Relaxed structures from a DFT study of interstitial C near the interface of nitrided SiO2 on the polar faces of 4H-SiC

They can include metastable forms and reference structures, such as a clean host or a free molecule. Learned potentials proposed many of the starting structures, and made any amorphous part.

A periodic cell (C84H3N13O62Si122, charge +2), relaxed in r2SCAN:
284
Lattice="11.0972 0 0 -0.4268 11.089 0 -0.4669 -0.38 26.8402" pbc="T T T"
C 7.967 0.684 0.529
C 2.01 2.04 0.696
C 6.322 6.493 0.738
C 3.268 7.266 0.669
C 0.188 7.928 0.657
C 10.113 2.921 0.778
C 1.198 5.036 0.843
N 4.988 1.355 0.914
N 8.347 8.765 0.864
N 5.384 9.548 0.854
N 2.433 10.229 0.927
N 10.524 10.951 0.878
N 7.076 3.585 0.963
N 4.178 4.258 0.958
N 9.225 5.802 0.991
Si 5.008 7.832 1.25
Si 7.082 9.991 1.224
Si 1.559 0.307 1.32
Si 9.709 1.117 1.276
Si 6.665 1.88 1.329
Si 3.74 2.566 1.334
Si 1.976 8.528 1.294
Si 10.02 9.266 1.251
Si 4.121 10.738 1.333
Si 0.747 3.31 1.397
Si 8.758 4.113 1.405
Si 5.824 4.756 1.413
Si 2.931 5.49 1.392
Si -0.182 6.226 1.428
Si 8.025 7.055 1.378
C 1.56 0.356 3.225
C 9.665 1.111 3.193
C 6.693 1.836 3.232
C 3.699 2.569 3.247
C 4.973 7.754 3.183
C 1.973 8.468 3.203
C 10.092 9.212 3.172
C 7.106 10.008 3.17
C 4.124 10.714 3.239
C 0.732 3.31 3.275
C 8.813 4.066 3.283
C 5.838 4.808 3.29
C 2.871 5.535 3.267
C -0.145 6.258 3.287
C 7.957 7.036 3.263
Si 0.278 1.583 3.841
Si 1.568 6.743 3.844
Si 6.679 8.279 3.837
Si 3.692 8.987 3.831
Si 0.683 9.708 3.797
Si 8.813 10.465 3.812
Si 6.26 0.122 3.857
Si 3.271 0.85 3.857
Si 8.392 2.332 3.864
Si 5.413 3.071 3.878
Si 2.441 3.805 3.885
Si 10.53 4.532 3.893
Si 7.54 5.307 3.9
Si 4.567 6.045 3.881
Si 9.666 7.511 3.87
C 1.557 6.725 5.735
C 0.672 9.695 5.692
C 8.81 10.46 5.735
C 6.256 0.126 5.776
C 3.267 0.858 5.786
C 0.283 1.579 5.755
C 8.407 2.33 5.768
C 5.423 3.078 5.782
C 2.441 3.812 5.784
C 10.54 4.528 5.786
C 7.545 5.302 5.792
C 4.565 6.053 5.783
C 9.665 7.503 5.771
C 6.671 8.269 5.761
C 3.67 8.991 5.771
Si 1.935 8.448 6.248
Si 1.546 0.319 6.252
Si 9.673 1.084 6.369
Si 6.708 1.855 6.395
Si 3.722 2.592 6.391
Si 0.737 3.3 6.38
Si 8.825 4.062 6.388
Si 5.841 4.815 6.406
Si 2.865 5.543 6.386
Si -0.154 6.261 6.372
Si 7.953 7.029 6.399
Si 4.97 7.778 6.401
Si 10.071 9.224 6.367
Si 7.106 9.984 6.391
Si 4.125 10.726 6.396
C 1.554 -0.002 8.17
C 1.835 8.442 8.157
C 9.706 1.084 8.264
C 6.777 1.909 8.295
C 3.77 2.62 8.288
C 0.766 3.249 8.278
C 8.847 4.077 8.27
C 5.846 4.832 8.305
C 2.862 5.579 8.278
C -0.159 6.24 8.262
C 7.954 7.031 8.303
C 4.959 7.817 8.307
C 10.052 9.215 8.283
C 7.121 10 8.3
C 4.278 10.85 8.319
C 1.787 9.818 8.416
Si 7.999 0.631 8.942
Si 5.117 1.472 8.944
Si 2.121 2.093 8.947
Si 10.103 2.816 8.872
Si 7.158 3.625 8.939
Si 1.17 5.066 8.889
Si 9.243 5.784 8.93
Si 6.248 6.559 8.945
Si 3.256 7.307 8.939
Si 0.159 7.944 8.929
Si 8.366 8.752 8.939
Si 4.148 4.364 8.951
Si 5.443 9.516 8.976
Si 10.463 10.909 8.953
Si 2.805 10.804 9.38
C 10.095 2.847 10.72
C 1.167 5.119 10.747
C -0.082 -0.085 10.847
C 8.004 0.649 10.841
C 2.057 2.087 10.79
C 7.149 3.623 10.836
C 9.275 5.818 10.832
C 6.27 6.569 10.841
C 3.27 7.315 10.848
C 0.29 8.037 10.831
C 8.418 8.793 10.835
C 5.015 1.4 10.855
C 4.149 4.357 10.86
C 5.423 9.516 10.88
C 2.48 10.328 11.086
Si 0.726 3.362 11.176
Si 7.99 7.062 11.45
Si 9.721 1.164 11.46
Si 6.735 1.904 11.474
Si 3.727 2.639 11.508
Si 8.876 4.084 11.456
Si 5.872 4.846 11.495
Si 2.843 5.569 11.498
Si -0.117 6.291 11.497
Si 4.987 7.774 11.511
Si 1.988 8.519 11.51
Si 10.124 9.288 11.492
Si 7.141 10.018 11.487
Si 1.577 0.453 11.625
Si 4.232 10.778 11.613
C 0.746 3.345 12.898
C 6.705 1.906 13.338
C 8.005 7.077 13.308
C 9.743 1.192 13.351
C 3.703 2.636 13.404
C 8.915 4.074 13.369
C 5.912 4.853 13.402
C 2.831 5.532 13.428
C -0.118 6.279 13.442
C 4.973 7.743 13.425
C 1.976 8.514 13.385
C 10.128 9.331 13.393
C 7.13 10.03 13.37
C 4.18 10.745 13.455
C 1.594 0.452 13.569
Si 2.223 3.768 13.914
Si -0.365 4.416 13.922
Si 7.67 5.353 13.942
Si 6.299 0.189 14.02
Si 0.361 1.876 13.954
Si 8.428 2.384 13.956
Si 5.444 3.154 14.027
Si 9.682 7.603 13.976
Si 6.709 8.279 13.993
Si 3.696 8.998 13.971
Si 8.824 10.575 13.974
Si 3.353 0.922 14.079
Si 4.558 5.982 14.074
Si 1.573 6.756 14.106
Si 0.724 9.76 14.115
C 0.743 3.346 15.22
O 7.954 5.475 15.549
H 6.709 8.266 15.473
O 8.432 2.22 15.591
O 3.486 8.948 15.583
O 8.589 10.769 15.603
N 6.347 0.448 15.745
O 3.668 1.008 15.691
O 4.545 5.693 15.704
N 9.504 7.8 15.678
N 5.405 3.133 15.776
N 0.741 9.439 15.845
N 1.637 6.808 15.872
Si 7.973 0.789 16.247
H 0.727 3.331 16.309
Si 2.136 8.443 16.336
Si 5.097 1.501 16.35
Si 8.989 6.34 16.45
O 10.363 5.461 16.687
Si -0.627 8.793 16.728
Si 5.016 4.523 16.762
Si 0.614 6.263 17.195
O 6.134 5.202 17.718
O 0.033 7.694 17.733
O 7.971 0.902 17.819
O 3.915 3.949 17.84
O 8.236 6.794 17.769
O 9.749 9.704 17.845
O 2.603 8.416 17.852
O 4.95 1.56 17.957
Si 6.885 6.372 18.545
O 1.164 5.657 18.608
O 5.968 7.698 18.689
O 0.306 0.648 18.83
Si 4.01 2.621 18.791
O 2.54 1.991 18.992
Si 10.023 10.481 19.238
Si 7.643 0.403 19.321
O 6.051 10.357 19.334
Si 2.486 8.855 19.394
O 2.094 10.423 19.39
Si 1.74 0.741 19.59
O 9.027 -0.222 19.831
Si 5.556 8.852 19.753
O 7.445 5.813 19.941
Si 0.693 6.37 20.038
O 3.968 8.784 20.017
O 10.152 6.22 20.121
O 1.448 7.827 20.11
O 7.418 1.751 20.174
O 4.644 2.87 20.241
O -0.359 9.794 20.557
Si 8.813 5.533 20.765
O 8.935 3.908 20.898
O 6.261 8.444 21.141
O 1.419 0.856 21.187
Si 7.934 2.721 21.379
O 1.206 5.624 21.385
Si 5.137 2.63 21.76
Si 0.215 10.655 21.833
O 6.561 3.381 21.956
O 5.417 1.072 22.139
O 8.57 6.176 22.217
O 7.572 10.445 22.174
O 8.682 1.84 22.52
Si 6.598 9.209 22.508
O 10.527 0.009 22.779
O 3.984 3.119 22.765
O 1.268 9.879 22.792
Si 8.979 0.322 23.006
Si 1.295 5.766 22.987
O 5.278 9.796 23.225
O 2.35 6.909 23.43
Si 5.26 0.228 23.51
Si 7.716 6.626 23.488
O 7.323 8.18 23.479
O 1.821 4.364 23.565
O 6.383 5.716 23.65
O -0.105 6.119 23.708
O 3.704 0.22 23.872
Si 3.179 3.656 24.043
Si 2.03 10.34 24.151
O 8.633 0.007 24.578
O 4.583 7.313 24.723
O 6.127 0.848 24.757
O 4.191 4.675 24.793
Si 5.29 5.854 24.818
O 8.621 6.523 24.806
Si 2.983 7.513 24.777
O 2.562 9.045 24.939
O 1.492 0.111 25.119
O 2.641 2.524 25.074
Si 10.114 6.037 25.06
O -0.071 2.142 25.191
O 8.242 2.365 25.343
O 9.972 4.457 25.447
Si 7.585 0.855 25.485
Si 1.409 1.637 25.651
Si 9.716 2.899 25.79
O 2.5 6.678 26.1
O -0.294 7.123 26.097
O 6.134 5.837 26.197
H 0.775 4.658 26.592

A periodic cell (C84H3N13O62Si122, charge +2), relaxed in r2SCAN:
284
Lattice="11.0972 0 0 -0.4268 11.089 0 -0.4669 -0.38 26.8402" pbc="T T T"
C 8.001 0.71 0.532
C 2.043 2.066 0.696
C 6.362 6.517 0.728
C 3.304 7.292 0.668
C 0.226 7.955 0.662
C 10.147 2.946 0.778
C 1.235 5.062 0.844
N 5.425 9.574 0.844
N 5.025 1.388 0.904
N 8.392 8.793 0.867
N 2.469 10.259 0.922
N 10.561 10.979 0.88
N 7.114 3.613 0.958
N 4.214 4.289 0.956
N 9.269 5.828 0.99
Si 5.05 7.856 1.238
Si 7.122 10.016 1.222
Si 1.595 0.333 1.329
Si 9.746 1.144 1.281
Si 6.7 1.909 1.329
Si 3.775 2.595 1.333
Si 2.014 8.558 1.297
Si 10.064 9.296 1.262
Si 4.16 10.768 1.326
Si 0.782 3.336 1.399
Si 8.796 4.14 1.405
Si 5.862 4.782 1.411
Si 2.966 5.519 1.396
Si -0.139 6.254 1.435
Si 8.068 7.081 1.372
C 1.598 0.387 3.228
C 9.704 1.141 3.196
C 6.729 1.864 3.228
C 3.733 2.597 3.242
C 5.021 7.774 3.165
C 2.017 8.504 3.202
C 10.145 9.245 3.187
C 7.149 10.034 3.164
C 4.166 10.745 3.22
C 0.765 3.338 3.275
C 8.85 4.093 3.282
C 5.876 4.832 3.287
C 2.905 5.565 3.272
C -0.099 6.29 3.295
C 8.001 7.06 3.257
Si 6.299 0.147 3.847
Si 6.723 8.302 3.825
Si 3.747 9.014 3.807
Si 0.743 9.748 3.828
Si 8.856 10.495 3.809
Si 3.308 0.875 3.86
Si 0.319 1.61 3.858
Si 8.427 2.359 3.865
Si 5.445 3.094 3.876
Si 2.473 3.832 3.886
Si 10.566 4.562 3.889
Si 7.577 5.333 3.896
Si 4.604 6.068 3.874
Si 1.615 6.788 3.862
Si 9.71 7.542 3.866
C 6.725 8.286 5.75
C 3.766 9.017 5.712
C 0.753 9.744 5.736
C 8.854 10.491 5.731
C 6.303 0.146 5.76
C 3.31 0.877 5.769
C 0.319 1.613 5.765
C 8.433 2.357 5.772
C 5.45 3.098 5.777
C 2.465 3.837 5.783
C 10.567 4.566 5.782
C 7.577 5.329 5.791
C 4.599 6.068 5.777
C 1.614 6.795 5.761
C 9.71 7.54 5.767
Si -0.105 6.296 6.341
Si 2.074 8.53 6.304
Si 10.134 9.272 6.338
Si 1.6 0.377 6.365
Si 9.709 1.117 6.371
Si 6.727 1.866 6.391
Si 3.745 2.604 6.388
Si 0.755 3.338 6.387
Si 8.85 4.087 6.384
Si 5.869 4.827 6.396
Si 2.894 5.564 6.384
Si 8.001 7.053 6.39
Si 5.026 7.789 6.375
Si 7.149 10.004 6.375
Si 4.172 10.738 6.368
C 2.104 8.54 8.183
C 1.597 0.37 8.27
C 9.706 1.104 8.27
C 6.725 1.868 8.295
C 3.743 2.607 8.282
C 0.747 3.344 8.29
C 8.847 4.095 8.274
C 5.861 4.825 8.3
C 2.887 5.565 8.287
C -0.108 6.307 8.251
C 8.006 7.048 8.309
C 5.027 7.783 8.285
C 10.141 9.27 8.27
C 7.153 9.998 8.288
C 4.172 10.738 8.283
Si 0.394 8.05 8.605
Si -0.103 -0.103 8.919
Si 7.998 0.634 8.921
Si 5.015 1.376 8.916
Si 2.045 2.085 8.877
Si 10.104 2.838 8.858
Si 7.142 3.597 8.919
Si 4.156 4.328 8.934
Si 1.175 5.097 8.885
Si 9.284 5.806 8.914
Si 6.291 6.546 8.925
Si 3.328 7.282 8.895
Si 8.428 8.774 8.918
Si 5.442 9.501 8.919
Si 2.467 10.254 8.889
C 0.649 8.109 10.452
C 10.082 2.829 10.721
C 7.982 0.636 10.834
C 4.99 1.375 10.823
C 2.037 2.06 10.751
C 7.121 3.592 10.827
C 1.145 5.111 10.775
C 9.238 5.77 10.843
C 6.277 6.538 10.834
C 3.311 7.257 10.833
C 8.37 8.779 10.836
C 5.406 9.488 10.836
C 2.44 10.254 10.832
C -0.12 -0.117 10.858
C 4.136 4.33 10.853
Si 0.728 3.31 11.172
C -0.208 7.857 11.343
Si 6.689 1.874 11.45
Si 1.585 0.393 11.514
Si 9.689 1.155 11.458
Si 3.699 2.601 11.464
Si 8.831 4.018 11.456
Si 5.853 4.818 11.486
Si 2.843 5.534 11.504
Si 7.966 7.037 11.46
Si 5.017 7.751 11.493
Si 2.206 8.557 11.519
Si 7.079 10.024 11.472
Si 4.161 10.751 11.461
Si -0.224 5.994 11.692
Si 9.893 9.435 11.654
C 0.709 3.328 12.904
C 6.662 1.884 13.318
C 7.986 7.059 13.32
C 9.703 1.171 13.364
C 3.675 2.608 13.371
C 8.882 4.039 13.38
C 5.892 4.832 13.4
C 2.815 5.498 13.438
C 4.955 7.723 13.413
C 1.937 8.476 13.354
C 7.086 10.017 13.364
C 4.119 10.713 13.351
C 1.582 0.408 13.492
C 10.056 9.348 13.5
C -0.16 6.192 13.57
Si 0.347 1.819 13.919
Si 2.204 3.722 13.908
Si 3.681 8.987 13.943
Si 6.229 0.17 13.976
Si 3.32 0.89 14.017
Si 8.372 2.357 13.957
Si 5.404 3.131 14.011
Si -0.399 4.322 14.008
Si 7.645 5.325 13.954
Si 9.638 7.581 14.029
Si 6.68 8.267 13.995
Si 8.749 10.587 14.035
Si 4.545 5.96 14.074
Si 1.566 6.709 14.126
Si 0.703 9.756 14.106
C 0.74 3.246 15.235
H 6.685 8.254 15.474
O 3.603 0.971 15.636
O 8.349 2.21 15.591
O 7.954 5.453 15.559
O 3.465 8.943 15.551
O 8.494 10.766 15.649
N 6.259 0.426 15.71
O 4.542 5.692 15.707
N 9.476 7.781 15.72
N 5.342 3.114 15.762
N 0.732 9.417 15.83
N 1.642 6.797 15.883
Si 7.865 0.789 16.254
Si 5.013 1.479 16.321
H 0.739 3.198 16.323
Si 2.132 8.439 16.335
Si 8.979 6.311 16.481
O 10.365 5.443 16.701
Si -0.629 8.78 16.738
Si 4.995 4.509 16.762
Si 0.616 6.248 17.208
O 6.118 5.183 17.721
O 0.04 7.683 17.735
O 7.848 0.916 17.821
O 3.894 3.946 17.844
O 8.22 6.759 17.795
O 2.606 8.439 17.846
O 9.764 9.706 17.845
O 4.869 1.53 17.927
O 1.17 5.65 18.619
Si 6.862 6.346 18.568
O 5.952 7.678 18.715
O 0.285 0.661 18.84
Si 3.981 2.613 18.788
O 2.503 2.011 19.005
Si 10.01 10.488 19.243
Si 7.599 0.397 19.33
Si 2.469 8.864 19.395
O 6.015 10.344 19.357
O 2.076 10.432 19.387
Si 1.719 0.75 19.6
O 8.996 -0.23 19.79
Si 5.534 8.836 19.778
O 7.429 5.791 19.962
Si 0.686 6.369 20.045
O 3.943 8.772 20.029
O 10.146 6.205 20.11
O 1.423 7.836 20.096
O 7.404 1.744 20.188
O 4.65 2.84 20.225
O -0.38 9.811 20.569
Si 8.811 5.522 20.772
O 8.935 3.898 20.9
O 1.41 0.863 21.196
O 6.237 8.438 21.167
Si 7.925 2.72 21.386
O 1.207 5.639 21.392
Si 5.135 2.63 21.755
Si 0.21 10.663 21.847
O 6.553 3.393 21.947
O 5.43 1.08 22.15
O 8.592 6.178 22.22
O 7.589 10.439 22.157
O 8.67 1.84 22.526
Si 6.61 9.214 22.522
O 3.972 3.13 22.741
O 10.527 0.023 22.794
O 1.271 9.889 22.797
Si 8.974 0.323 23.01
Si 1.308 5.784 22.996
O 5.308 9.816 23.257
O 2.372 6.922 23.425
Si 5.276 0.246 23.53
Si 7.74 6.631 23.495
O 7.352 8.186 23.479
O 1.829 4.38 23.572
O 6.406 5.723 23.644
O -0.088 6.148 23.714
O 3.717 0.229 23.869
Si 3.19 3.668 24.036
Si 2.043 10.35 24.154
O 8.621 0.003 24.576
O 4.607 7.321 24.71
O 6.138 0.883 24.771
O 4.215 4.681 24.773
Si 5.312 5.862 24.812
O 8.642 6.532 24.814
Si 3.007 7.523 24.774
O 2.583 9.055 24.933
O 1.509 0.124 25.122
O 2.666 2.532 25.065
Si 10.138 6.056 25.073
O -0.043 2.156 25.188
O 8.277 2.375 25.338
O 10.005 4.473 25.444
Si 7.602 0.876 25.495
Si 1.435 1.651 25.655
Si 9.748 2.916 25.792
O 2.53 6.693 26.1
O -0.27 7.148 26.101
O 6.16 5.846 26.188
H 0.812 4.686 26.593

A periodic cell (C84H3N13O62Si122, charge +2), relaxed in r2SCAN:
284
Lattice="11.0972 0 0 -0.4268 11.089 0 -0.4669 -0.38 26.8402" pbc="T T T"
C 7.99 0.699 0.535
C 2.03 2.055 0.702
C 6.351 6.504 0.729
C 3.29 7.281 0.669
C 0.209 7.944 0.665
C 10.134 2.935 0.783
C 1.221 5.05 0.845
N 5.413 9.564 0.847
N 5.012 1.375 0.905
N 8.378 8.783 0.875
N 2.454 10.245 0.931
N 10.546 10.967 0.888
N 7.101 3.6 0.964
N 4.202 4.275 0.956
N 9.251 5.815 0.991
Si 5.04 7.844 1.229
Si 7.11 10.009 1.228
Si 1.579 0.323 1.332
Si 9.731 1.134 1.287
Si 6.688 1.896 1.331
Si 3.762 2.581 1.334
Si 1.998 8.547 1.296
Si 10.048 9.286 1.267
Si 4.148 10.759 1.321
Si 0.767 3.324 1.404
Si 8.782 4.127 1.41
Si 5.85 4.769 1.412
Si 2.954 5.503 1.388
Si -0.159 6.239 1.428
Si 8.054 7.07 1.377
C 1.582 0.376 3.236
C 9.688 1.13 3.205
C 6.714 1.852 3.233
C 3.72 2.583 3.243
C 5.012 7.76 3.16
C 2.002 8.489 3.219
C 10.127 9.235 3.196
C 7.134 10.025 3.173
C 4.152 10.738 3.217
C 0.749 3.328 3.282
C 8.835 4.082 3.288
C 5.863 4.82 3.289
C 2.895 5.546 3.266
C -0.124 6.276 3.288
C 7.989 7.05 3.263
Si 1.59 6.748 3.828
Si 6.714 8.293 3.83
Si 3.75 9.008 3.779
Si 0.715 9.745 3.829
Si 8.84 10.486 3.828
Si 6.284 0.138 3.857
Si 3.293 0.864 3.863
Si 0.3 1.602 3.868
Si 8.411 2.348 3.874
Si 5.432 3.083 3.88
Si 2.459 3.813 3.887
Si 10.548 4.553 3.902
Si 7.563 5.322 3.902
Si 4.593 6.054 3.872
Si 9.695 7.532 3.878
C 1.585 6.731 5.733
C 3.775 9.009 5.697
C 8.842 10.478 5.75
C 6.276 0.135 5.775
C 3.294 0.865 5.774
C 0.302 1.601 5.773
C 8.415 2.348 5.777
C 5.435 3.088 5.78
C 2.452 3.815 5.782
C 10.551 4.569 5.796
C 7.562 5.321 5.794
C 4.587 6.056 5.777
C 9.696 7.533 5.78
C 6.714 8.278 5.753
C 0.739 9.725 5.763
Si 2.062 8.468 6.071
Si 1.59 0.377 6.38
Si 9.689 1.11 6.387
Si 6.711 1.858 6.404
Si 3.735 2.591 6.395
Si 0.736 3.335 6.395
Si 8.834 4.08 6.395
Si 5.861 4.814 6.407
Si 2.893 5.529 6.379
Si -0.134 6.303 6.391
Si 7.988 7.043 6.401
Si 5.03 7.769 6.379
Si 10.11 9.249 6.393
Si 7.128 9.998 6.392
Si 4.142 10.734 6.389
C 2.369 8.183 7.919
C 1.546 0.428 8.277
C 9.676 1.118 8.275
C 6.704 1.864 8.303
C 3.731 2.587 8.286
C 0.723 3.368 8.286
C 8.826 4.09 8.275
C 5.855 4.815 8.306
C 2.889 5.501 8.279
C -0.129 6.334 8.292
C 7.998 7.047 8.307
C 5.06 7.77 8.293
C 10.049 9.296 8.305
C 7.094 10.008 8.297
C 4.112 10.72 8.314
C 1.625 8.863 8.684
Si 7.976 0.638 8.943
Si 5.01 1.376 8.948
Si 2.016 2.139 8.898
Si 10.085 2.848 8.876
Si 7.134 3.589 8.943
Si 1.158 5.107 8.912
Si 9.258 5.79 8.942
Si -0.15 -0.074 8.958
Si 4.168 4.283 8.957
Si 6.319 6.525 8.952
Si 3.495 7.087 8.991
Si 8.35 8.789 8.951
Si 5.409 9.501 8.968
Si 0.008 8.004 9.094
Si 2.434 10.514 9.097
C 10.08 2.845 10.726
C 7.98 0.641 10.841
C 4.989 1.374 10.844
C 2.035 2.085 10.761
C 7.134 3.602 10.837
C 1.157 5.12 10.769
C 9.265 5.804 10.845
C 6.273 6.549 10.845
C 3.278 7.275 10.845
C 8.397 8.79 10.845
C -0.117 -0.087 10.861
C 4.144 4.331 10.862
C 0.23 8.016 10.936
C 5.402 9.493 10.862
C 2.422 10.277 10.94
Si 0.719 3.346 11.181
Si 9.696 1.159 11.464
Si 6.698 1.883 11.465
Si 3.7 2.607 11.489
Si 8.857 4.067 11.463
Si 5.865 4.824 11.501
Si 2.837 5.534 11.516
Si -0.141 6.257 11.549
Si 7.984 7.054 11.463
Si 4.994 7.761 11.519
Si 1.974 8.505 11.508
Si 10.082 9.31 11.535
Si 7.11 10.014 11.484
Si 4.159 10.748 11.518
Si 1.562 0.432 11.565
C 0.724 3.338 12.903
C 6.677 1.893 13.328
C 7.992 7.068 13.319
C 9.716 1.182 13.357
C 3.682 2.619 13.389
C 8.894 4.059 13.377
C 5.899 4.84 13.406
C 2.82 5.512 13.439
C 4.961 7.729 13.425
C 1.964 8.491 13.377
C 10.1 9.328 13.421
C 7.102 10.019 13.365
C 4.137 10.724 13.388
C 1.582 0.431 13.528
C -0.137 6.256 13.477
Si 0.346 1.852 13.938
Si 2.206 3.743 13.917
Si -0.384 4.389 13.944
Si 6.255 0.174 13.988
Si 3.33 0.901 14.045
Si 8.396 2.37 13.956
Si 5.418 3.138 14.019
Si 7.656 5.34 13.952
Si 9.665 7.594 13.995
Si 6.693 8.273 13.997
Si 3.68 8.991 13.953
Si 8.792 10.57 13.985
Si 4.548 5.968 14.079
Si 1.563 6.738 14.113
Si 0.712 9.751 14.105
C 0.731 3.308 15.227
H 6.692 8.26 15.476
O 8.384 2.206 15.591
O 7.948 5.466 15.558
O 3.48 8.947 15.568
O 8.545 10.756 15.611
N 6.298 0.426 15.72
O 3.634 0.983 15.66
O 4.544 5.689 15.71
N 9.492 7.792 15.695
N 5.371 3.118 15.77
N 0.738 9.429 15.836
N 1.636 6.801 15.877
Si 7.919 0.773 16.238
Si 5.054 1.481 16.331
H 0.719 3.282 16.315
Si 2.136 8.441 16.33
Si 8.981 6.331 16.463
O 10.359 5.455 16.698
Si -0.627 8.788 16.729
Si 5.007 4.51 16.763
Si 0.612 6.258 17.199
O 6.126 5.186 17.724
O 0.035 7.69 17.735
O 7.911 0.887 17.809
O 3.906 3.943 17.845
O 8.222 6.784 17.78
O 2.606 8.417 17.846
O 9.76 9.707 17.844
O 4.908 1.536 17.939
O 1.166 5.654 18.612
Si 6.871 6.358 18.554
O 5.95 7.682 18.707
O 0.282 0.662 18.847
Si 3.993 2.608 18.785
O 2.517 1.998 18.992
Si 10.012 10.482 19.241
Si 7.618 0.39 19.316
O 6.025 10.347 19.345
Si 2.472 8.858 19.387
O 2.072 10.424 19.371
Si 1.725 0.744 19.59
O 9.003 -0.241 19.812
Si 5.536 8.842 19.765
O 7.436 5.806 19.952
Si 0.689 6.37 20.037
O 3.947 8.784 20.025
O 10.149 6.212 20.117
O 1.432 7.833 20.104
O 7.411 1.74 20.171
O 4.64 2.839 20.234
O -0.373 9.803 20.566
Si 8.812 5.523 20.763
O 8.934 3.898 20.888
O 1.426 0.853 21.192
O 6.238 8.443 21.158
Si 7.928 2.715 21.37
O 1.207 5.634 21.388
Si 5.137 2.623 21.755
Si 0.215 10.659 21.839
O 6.557 3.383 21.942
O 5.427 1.072 22.151
O 8.585 6.16 22.221
O 7.584 10.437 22.17
O 8.672 1.839 22.518
Si 6.605 9.209 22.515
O 10.531 0.024 22.787
O 3.984 3.122 22.758
O 1.267 9.883 22.801
Si 8.979 0.324 23.005
Si 1.307 5.776 22.989
O 5.3 9.804 23.256
O 2.373 6.912 23.428
Si 5.272 0.235 23.526
Si 7.73 6.622 23.487
O 7.341 8.176 23.474
O 1.828 4.372 23.568
O 6.393 5.718 23.646
O -0.086 6.14 23.718
O 3.714 0.222 23.878
Si 3.187 3.661 24.039
Si 2.038 10.344 24.154
O 8.633 0.01 24.578
O 4.597 7.314 24.742
O 6.135 0.867 24.772
O 4.202 4.678 24.789
Si 5.305 5.853 24.818
O 8.633 6.523 24.809
Si 2.997 7.517 24.779
O 2.573 9.048 24.94
O 1.505 0.116 25.129
O 2.655 2.53 25.074
Si 10.129 6.049 25.066
O -0.055 2.149 25.195
O 8.262 2.375 25.346
Si 7.598 0.869 25.49
O 9.996 4.468 25.452
Si 1.425 1.644 25.656
Si 9.735 2.91 25.794
O 2.503 6.69 26.105
O -0.287 7.141 26.104
O 6.159 5.828 26.192
H 0.794 4.668 26.594
